Crystal, Symmetry, Case, Functional, DOS within ~0.2 eV of EF [states/eV per atom], Highest spin moment of any atom [Bohr magnetons]
MoCo2, Fd-3m, [001] axis strained uniaxially by +0.75%, LDA, 1.812, 0.000